Task: estimate the HSE06 on r2SCAN geometries result for a Ga atom (bonded to 4 O at 1.86 to 1.90 Å) in amorphous form of InGaZnO4 (quenched sample no. 5, free of defects) (remark: such values missed their lab check; a learned potential made the glass).
Answer: ⁷¹Ga quadrupole coupling C_Q (eQV_zz/h) -12.1 MHz

Q: What does r²SCAN give for a Ga atom (bonded to 4 O; 3.79 Å from the defect) at interstitial H (charge -1; as a hydroxyl; nearest metals Ga at 2.3 Å, Ga at 2.5 Å, Ga at 2.6 Å, Ga at 2.9 Å and Ga at 3.2 Å) in amorphous form of Ga2O3 (remark: such values missed their lab check; a learned potential made the glass; metals trap two of the electrons, and in HSE06 such forms are almost never as stable as charge +1; includes a lasting rearrangement of the glass)?
A: The ⁷¹Ga quadrupole coupling C_Q (eQV_zz/h) is -17.0 MHz and the electric field gradient asymmetry parameter is 0.60.